Calculated properties

DFT (PBEsol) predicts that W3Ti3C5 (No. 8) (+0.8% biaxial strain in the (001) plane) has an atomic volume of 10.9 Å^3/atom. SevenNet-0 (machine-learned potential) gives Mg2SSe (No. 160) a Hill-averaged shear modulus GH of 17.96 GPa, a Hill Young's modulus EH of 48.06 GPa, a second-order elastic constant C11 of 77.84 GPa, a second-order elastic constant C12 of 36.19 GPa, a second-order elastic constant C13 of 31.75 GPa and a second-order elastic constant C33 of 89.59 GPa.